Formula	Space group	System	Theory	Result	measured
In10CuAgS16	P-4m2, #115	-	hybrid DFT (HSE06)	ΔEf -0.66 eV per atom	-
tetragonal cesium azide	-	-	DFT (r2SCAN)	ΔEf -0.19 eV per atom	formation enthalpy = -4.7 kcal/mol (298 K)
AlNi3Li2O6	C2, #5	-	HSE06, on the structure from r2SCAN+U, of the electrons alone, at long wavelengths	birefringence δ 0.182; RI 2.175	-
InY3O6	R-3, #148	-	the Bethe-Salpeter equation (on r2SCAN's bands)	BSE-calculated electron–hole binding energy of the lowest-lying spin-singlet exciton 0.425 eV; singlet–triplet energy gap ΔEST 165.0 meV; oscillator strength of the first bright exciton along its strongest polarization direction 2.2 per nm³; total oscillator strength per unit volume of the lowest-energy bright exciton 1.466 per nm³; splitting between the lowest singlet and the first non-dark singlet 77 meV; E(first bright exciton) − E(S1) 77 meV	-
Sc4GeS3	R-3m, #166	-	DFT (r2SCAN)	ΔEf -1.82 eV per atom	-
Y3GaO6	Cmc21	temperature: 300, mass of: O, mass: 79.0	Boltzmann equation in r2SCAN+rVV10, with O's mass set to 79	Tr(κph)/3 at room temperature from the phonon Boltzmann equation at the r2SCAN level, with one atomic species assigned a different mass 4.03 W/(m·K); lattice thermal conductivity along the most conductive direction at room temperature (BTE, r2SCAN, atomic mass of one element changed) 4.82 W/(m·K); minimum over directions of the lattice thermal conductivity κl at room temperature from r2SCAN Boltzmann transport with mass substitution on one element 3.32 W/(m·K); lattice thermal conductivity anisotropy κ_max/κ_min at room temperature with one element's mass changed (BTE, r2SCAN) 1.45; direction-averaged κL at room temperature without isotope scattering (r2SCAN phonon BTE, modified atomic mass for one element) 4.05 W/(m·K); mean phonon Γ/ω at room temperature (r2SCAN BTE, atomic mass of one species altered) 1.31 %	-
Ag2AlBSe4	I-4	-	an optimally tuned hybrid with spin-orbit coupling	calculated band-gap energy 2.87 eV	-
CsAs2Te4	P1, #1	-	r2SCAN+rVV10	elastic shear modulus 5 GPa; elastic modulus 13 GPa	-
(10-17) VK2Te3O12 surface	R-3m, #166	-	DFT (r2SCAN)	surface energy γ 0.73 J/m²	-
HfGeS3	Pnma, #62	-	hybrid DFT (HSE06)	calculated Eg (direct) 1.71 eV	-
AlHg2CuS4	I-4, #82	-	AMSET (on HSE06's bands)	electron mobility in the photodiode 176.0 cm2/V·s; photodiode hole mobility μh 11.4 cm2/V·s	-
InSbSe	Pm, #6	-	r2SCAN+rVV10	calculated EP at the smallest direct gap 0.24 eV	-